[r2SCAN+rVV10 with spin–orbit coupling] substitutional Sn on the S site in freestanding 2H-WS2 monolayer (remark: such values missed their lab check): ε(-/2-) − E_v = 2.19 eV, E_c − ε(-/2-) = -0.48 eV, (-1/-2) transition level referenced to vacuum = -3.53 eV